DFT results

crystal  space group  system  theory  remark  ΔE_sub [eV]
Ca3Sn2O7  Cmc2_1, No. 36  N atom occupying an O lattice site (next to 2 Ca and 2 Sn), 1 in 14  MACE-MPA-0 (machine-learned potential)  -  4.76
Hf5Se9Te  P3m1, No. 156  Cl atom occupying a Se lattice site (site 1 of 9), 1 in 27  r2SCAN  doubtful: it includes the strain energy of another functional's geometry  -0.24
TiPdNi2Ge2  P4mm, No. 99  Zn atom occupying a Ge lattice site (next to 4 Ni, 4 Pd and 1 Ti), 1 in 8  HSE06  doubtful: it includes the strain energy of another functional's geometry  0.69
TiCu3  P63/mmc  Mn substituting for Cu, 1 in 18  HSE06  doubtful: this method may have relaxed the cell to another structure than the given one  0.75
gamma-MoC  P-6m2  Co substituting for Mo, 1 in 18  r²SCAN+rVV10  -  2.79
HfNi3Zn2  P-3m1, No. 164  Cu atom occupying a Zn lattice site (next to 3 Hf, 8 Ni and 3 Zn), 1 in 12  PET-OMat-S (machine-learned potential)  -  0.36
Nb4MoCN4  P3m1, No. 156  Ta atom occupying a Nb lattice site (site 2 of 4), 1 in 16  HSE06  -  -0.03
AsP  -  Sb atom occupying an As lattice site in a sheet, 1 in 16  r²SCAN+SOC  doubtful: it includes the strain energy of another functional's geometry  0.23
MnNi5P  P4/mmm, No. 123  Cu atom occupying a Ni lattice site (11-fold site), 1 in 20  r2SCAN  -  0.42
TiAl2  P6_3/mmc, No. 194  vanadium atom occupying a Ti lattice site, 1 in 12  r²SCAN+rVV10  -  1.01
L12 AuCu3  -  Pb atom occupying an Au lattice site, 1 in 8  r2SCAN  doubtful  1.29
NbV2  Fd-3m  Mo substituting for Nb, 1 in 8  MS-B86bl  doubtful: it includes the strain energy of another functional's geometry  0.05